First-principles data

r²SCAN+U predicts that ZnCoFe4O8 [F-43m] (temperature: 300 K) has a median mean free path of heat-carrying phonons of 190 nm, a median heat-carrier speed of 3.6 km s⁻¹ and a thermal-conductivity-weighted median phonon lifetime of 45 ps.
r2SCAN predicts that Ca6CoN5 [P63/mcm] (temperature: 300 K) has a median mean free path of heat-carrying phonons of 16 nm, a median heat-carrier speed of 3.7 km s⁻¹ and a thermal-conductivity-weighted median phonon lifetime of 4.0 ps.
r²SCAN+U predicts that Ni2Si(P2O7)2 [C2/c] (at 300 K) has a median mean free path of heat-carrying phonons of 19 nm, a median heat-carrier speed of 2.9 km s⁻¹ and a thermal-conductivity-weighted median phonon lifetime of 5.6 ps.
r²SCAN+rVV10 gives chalcopyrite-ordered GaSb0.5As0.5 (temperature: 300 K) a median mean free path of heat-carrying phonons of 190 nm, a median heat-carrier speed of 2.4 km s⁻¹ and a thermal-conductivity-weighted median phonon lifetime of 75 ps.
r²SCAN+U gives SnVO4 [I41md] (at 300 K) a median mean free path of heat-carrying phonons of 14 nm, a median heat-carrier speed of 3.8 km s⁻¹ and a thermal-conductivity-weighted median phonon lifetime of 3.1 ps.
r2SCAN gives sodium peroxide [P-62m] (temperature: 300 K) a median mean free path of heat-carrying phonons of 10 nm, a median heat-carrier speed of 3.4 km s⁻¹ and a thermal-conductivity-weighted median phonon lifetime of 2.7 ps.
r²SCAN+rVV10 gives Zn2Sn2As3P [C2] (temperature: 600 K) a median mean free path of heat-carrying phonons of 150 nm, a median heat-carrier speed of 2.5 km s⁻¹ and a thermal-conductivity-weighted median phonon lifetime of 59 ps.
r2SCAN gives Na4NpO5 [I4/m] (at 300 K) a median mean free path of heat-carrying phonons of 53 nm, a median heat-carrier speed of 2.8 km s⁻¹ and a thermal-conductivity-weighted median phonon lifetime of 13 ps.
r²SCAN+rVV10 predicts that hexagonal zinc telluride [P63mc] (temperature: 300 K) has a median mean free path of heat-carrying phonons of 330 nm, a median heat-carrier speed of 1.9 km s⁻¹ and a thermal-conductivity-weighted median phonon lifetime of 160 ps.
r²SCAN+rVV10 predicts that InSbTe3 [P21/m] (at 300 K) has a median mean free path of heat-carrying phonons of 28 nm, a median heat-carrier speed of 1.5 km s⁻¹ and a thermal-conductivity-weighted median phonon lifetime of 17 ps.
r2SCAN gives NaSi2N3 [Cmc21] (temperature: 300 K) a median mean free path of heat-carrying phonons of 190 nm, a median heat-carrier speed of 5.4 km s⁻¹ and a thermal-conductivity-weighted median phonon lifetime of 25 ps.
r2SCAN predicts that LiBa2B5O10 [P21/m] (temperature: 600 K) has a median mean free path of heat-carrying phonons of 3.4 nm, a median heat-carrier speed of 2.2 km s⁻¹ and a thermal-conductivity-weighted median phonon lifetime of 2.0 ps.
r²SCAN+rVV10 gives Au2SeS [Cm] (at 600 K) a median mean free path of heat-carrying phonons of 18 nm, a median heat-carrier speed of 1.5 km s⁻¹ and a thermal-conductivity-weighted median phonon lifetime of 12 ps.
r2SCAN gives hexaindium heptasulfide [P21/m] (temperature: 300 K) a median mean free path of heat-carrying phonons of 2.8 nm, a median heat-carrier speed of 1.3 km s⁻¹ and a thermal-conductivity-weighted median phonon lifetime of 2.3 ps.
r²SCAN+U predicts that Cu2NiSnO4 [P2/m] (temperature: 300 K) has a median mean free path of heat-carrying phonons of 180 nm, a median heat-carrier speed of 3.1 km s⁻¹ and a thermal-conductivity-weighted median phonon lifetime of 49 ps.
r2SCAN gives CaMgZnF6 [P-31c] (temperature: 300 K) a median mean free path of heat-carrying phonons of 25 nm, a median heat-carrier speed of 2.9 km s⁻¹ and a thermal-conductivity-weighted median phonon lifetime of 7.6 ps.